GGA-PBEsol run on Zr3N2(01-15) slab (R-3m) finished: work function = 3.36 eV
r2SCAN+U, quasi-harmonic to first order run on FeCrO3 (R3c) finished: mean linear thermal expansion at 300 K by r2SCAN+U = 5.6 10⁻⁶/K, mean linear thermal expansion from 300 to 1000 K by r2SCAN+U = 7.2 10⁻⁶/K, mean Grüneisen parameter at 300 K by r2SCAN+U = 1.19, thermal pressure coefficient at 300 K by r2SCAN+U = 3.66 MPa/K
r2SCAN+rVV10 run on CdBeSi2N4 (Pmn21) finished: formation energy = -1.00 eV per atom
r²SCAN run on Zr2CN (C2/m) finished: calculated band gap = 0.00 eV